Calculated properties

crystal & space group & theory & result \\
\hline
SiSb & C2/m & r²SCAN with spin–orbit coupling & spin-orbit-induced spin splitting in the valence band 0.00 meV; linear-in-k valence-band spin-splitting parameter 0.00 eV Å; SOC-induced conduction-band spin splitting 0.00 meV; linear spin-splitting coefficient of the conduction band 0.00 eV Å \\
PdPt3S8 & R-3m & r²SCAN+rVV10 & elastic modulus c$_{11}$ 169 GPa; elastic modulus c$_{12}$ 55.0 GPa; elastic modulus c$_{13}$ 16.4 GPa; elastic modulus c$_{33}$ 36.1 GPa; elastic modulus c$_{44}$ 8.5 GPa; elastic modulus c$_{14}$ 1.8 GPa \\
La$_6$Ga$_2$NF & #225 & r²SCAN+rVV10 & D(E$_F$) 0.58 per eV per atom \\
CrRh$_4$ & #87 & r2SCAN & atomic volume 13.6 A^3/atom \\
Ba3Bi2Te2S4 & R-3m & r²SCAN with spin–orbit coupling & spin-orbit-induced spin splitting in the valence band 0.00 meV; linear-in-k valence-band spin-splitting parameter 0.00 eV Å; SOC-induced conduction-band spin splitting 0.00 meV; linear spin-splitting coefficient of the conduction band 0.00 eV Å \\
BiCrF6 & R-3 & r²SCAN+U & elastic modulus c$_{11}$ 38.9 GPa; elastic modulus c$_{12}$ -5.5 GPa; elastic modulus c$_{13}$ 19.3 GPa; elastic modulus c$_{33}$ 62.5 GPa; elastic modulus c$_{44}$ 38.7 GPa; elastic modulus c$_{14}$ -17.5 GPa \\
Sr2CrO3Cl & P4/nmm & r²SCAN+U & hole eff. mass (ab plane) 2.5 m_e \\
VFeGaC & #164 & r2SCAN & shortest Fe–C distance 1.95 angstrom; shortest V–C distance 2.01 angstrom; shortest Fe–Ga distance 2.60 angstrom \\
triclinic C₉H₁₄EuN₃O₁₀S₃ & P1̄, No. 2 & r²SCAN+rVV10 & calculated E$_g$ 0.24 eV \\
Y2MgCu2 & P4/mbm & r2SCAN & Drude plasma frequency 4.02 eV; root-mean-square Fermi velocity 3.52 ×10⁵ m/s; resistivity–mean free path product (ρλ) 11.9 ×10⁻¹⁶ Ω m²; smallest principal plasma frequency 4.00 eV; maximum plasma frequency 4.06 eV; figure of merit ρλ along the optimal transport axis 11.1 ×10⁻¹⁶ Ω m² \\
HfMn$_8$Al$_3$ & #156 & r2SCAN & 5d orbital population per Hf atom (occupied states) 3.3; centre of gravity of the occupied Hf 5d states with respect to the Fermi energy -2.24 eV; 3d orbital population per Mn atom (occupied states) 5.7; centre of gravity of the occupied Mn 3d states with respect to the Fermi energy -2.80 eV; 3p orbital population per Al atom (occupied states) 2.6; centre of gravity of the occupied Al 3p states with respect to the Fermi energy -3.50 eV \\
LiTlTcCl$_6$ & #163 & r²SCAN+rVV10 shifted to the HSE06 gap & refractive index for 589 nm light polarised normal to the c axis 2.13; refractive index n$_c$ at 589 nm 2.20 \\
TaAuAl & P4/nmm & r2SCAN & 400–700 nm absorption cross section per volume of a sphere in water in the small-particle limit 14 μm²/μm³; 700–1350 nm absorption cross section per volume of a sphere in water in the small-particle limit 4.5 μm²/μm³ \\
RhAu$_2$Ga$_8$ & #12 & r2SCAN & shortest Rh–Ga distance 2.49 angstrom; NN Ga–Ga separation 2.50 angstrom; shortest Au–Ga distance 2.64 angstrom \\
BaCe2FeS5 & I4/mcm & r2SCAN & magnetic moment at the Ce site 1.00 Bohr magnetons; magnetic moment at the Fe site 3.20 Bohr magnetons \\
HoMn$_2$Ge$_2$ & #139 & r2SCAN & D(E$_F$) 0.50 per eV per atom \\